Calculated properties

With HSE06 ΔSCF on r2SCAN geometries, we obtain for Ca on Ga's site next to Si on Ga's site in wurtzite GaN (space group P63mc) (charge 0, atom: Si with 4 N at 1.72 to 1.80 Å, part of the defect) (remark: such values missed their lab check; the frozen core may make Si's shifts 10 to 20% too large) a core-level Si 2p binding-energy shift (relative to Si on Ga's site at charge +1) of -0.58 eV.
Calculations on the reaction H2O(g) + H* → OH* + H2(g) (exchange with a surface group; the molecule's H atom bonds to the surface group's H atom, and the rest of the molecule stays on the surface) at a surface In atom on otherwise bare InN(112̄0) (1.40 nm² cell) with rev-vdW-DF2//r2SCAN+rVV10 (remark: not checked against measurements) yield an adsorption energy before reaction (negative if bound) of -1.37 eV, a reaction energy (from the separated reactants to the separated products) of -0.02 eV, a reaction energy (from the separated reactants to the adsorbed products, before desorption) of -0.10 eV and a desorption energy of the gaseous product of 0.08 eV.
With r2SCAN meta-GGA, we obtain for one H substituting for O in amorphous SnO₂ (mean over sites, Fermi level at the conduction band minimum, against ½O2 and ½H2) (remark: a learned potential made the glass; not checked against measurements; some of its traps are shallow in r2SCAN, and may ionise in a larger cell; at some sites another trap is over 1 eV lower) a formation energy (charge -1) of 4.54 eV.
With r2SCAN+rVV10, we obtain for the band of the scissor of CH2 bonded to C and three Mo (one mode per cell) at the reacting site after the step ZnEt2 → ZnEt* + Et* on adsorbate-free Mo(110) (1.1 nm² cell) (remark: such values missed their lab check in r2SCAN+rVV10; the product may have lower forms) a harmonic wavenumber of 1313 cm-1 and a harmonic wavenumber with D in place of H of 992 cm-1.
With r2SCAN-D4//ωB97X-D3(BJ), we obtain for the gas-phase oxidative addition Mo(EtCp)2 + NH3 → MoH(EtCp)2(NH2) (remark: the same calculation in ωB97M-V missed its lab check on activation energies) an activation enthalpy at 298 K (from separated reactants, singlet path) of 48.5 kJ/mol.
Calculations on the band of the umbrella of CH3 bonded to C (2 modes per cell) at the reacting site after the step AlMe2(OiPr) → AlMe(OiPr)* + Me* on bare Ru(0001) (1.0 nm² cell) with DFT (PBEsol) (remark: not checked against measurements; the product may have lower forms) yield an infrared intensity (per cell, field normal to the surface) of 11 km/mol.
With PBEsol ΔSCF on r2SCAN+rVV10 geometries, we obtain for a C atom (in C7H12NOZr; bonded to H, 2 C and Zr; one of 5 alike) of the adsorbed product of the step O-Zr(C5H5)(NMe2)2* + H2O → O-Zr(C5H5)(NMe2)(OH)* + HNMe2 (earlier: ZrCp(NMe2)3 binds at O-H and loses NMe2 as HNMe2) on amorphous InGaZnO4 with 6.9 OH per nm² (coverage 0.86 per nm²) (remark: not checked against measurements; one small patch, and a learned potential made the glass; the surface is metastable, as it has a lower form; the product may have lower forms) a core-level C 1s binding-energy shift (relative to C bonded to H, 2 C and Zr in gaseous ZrCp(NMe2)3) of -0.70 eV.
With r2SCAN with HSE06 band edges, we obtain for Au at an interstitial site in bixbyite scandium oxide (remark: a lower state may be missing; spin-orbit coupling matters here, and is left out; less sure for a partly filled d or f shell; an unsure finite-size correction; the host's gap may be too narrow) a transition level above valence band (+4/+3) of 0.64 eV, a transition level below conduction band (+4/+3) of 5.05 eV, a transition level above valence band (+3/+2) of 0.90 eV and a transition level below conduction band (+3/+2) of 4.79 eV.
With transition-state theory on HSE06-D3(BJ)//r2SCAN+rVV10, we obtain for the etch step (*Ge)GeH2Cl + H(g) → *Ge• + GeH3Cl(g) (H• breaking the last Ge-Ge back bond) on Ge(111) capped by a monolayer of H, one on each topmost Ge (1.25 nm² cell) (remark: this method missed its lab check on barriers; semilocal DFT tends to lower or remove radicals' barriers) a log10 of the rate of crossing the barrier in s⁻¹ (from the gas at 1 Torr, per free site, 25 °C) of 2.0, a log10 of the rate of crossing the barrier in s⁻¹ (from the gas at 1 Torr, per free site, 250 °C) of 3.4 and a log10 of the rate of crossing the barrier in s⁻¹ (from the gas at 1 Torr, per free site, 600 °C) of 4.1.
Calculations on polar orthorhombic (Pca21) ZrO2 with Al on 12.5% of the cation sites and compensating vacancies on 3.12% of the O sites (clamped to the polar phase's (001) plane at 0% biaxial strain, in its own lowest orientation, one quasi-random Zr28Al4O62 cell) with r2SCAN meta-GGA (remark: not checked against measurements; the best-oriented polar phase is strongly distorted) yield a shortest edge of the pseudocubic cell of 5.037 Å, a middle edge of the pseudocubic cell of 5.049 Å and a longest edge of the pseudocubic cell of 5.267 Å.
With r2SCAN+rVV10, we obtain for the band of the antisymmetric deformation of CH3 bonded to C (mixed with the scissor of CH2 bonded to two C; 2 modes per cell) at the reacting site after the step O-H* + O-Si(nPr)Cl2* → (O)2Si(nPr)Cl* + HCl (earlier: Si(nPr)Cl3 binds at O-H and loses Cl as HCl) on amorphous SiO2 with 4.1 OH per nm² (1.5 nm² cell) (remark: such values missed their lab check in r2SCAN+rVV10; one small patch, and a learned potential made the glass; the product may have lower forms) a harmonic wavenumber (intensity-weighted mean) of 1492 cm-1 and a harmonic wavenumber with D in place of H of 1081 cm-1.
With r2SCAN meta-GGA, we obtain for the In vacancy at the In-core 90° Shockley partial in InP (indium phosphide) (space group F4̄3m) (Burgers vector 1/6⟨112⟩, line along ⟨110⟩, glide plane (111), core structure: glide set, with the double-period reconstruction, one defect per 16.7 Å of line) (remark: not checked against measurements; a neighbour fills the vacancy at the core or in the bulk) a transition level above the bulk valence band (+3/+1, in the bulk) of 0.07 eV and a transition level above the bulk valence band (+1/-3, in the bulk) of 0.80 eV.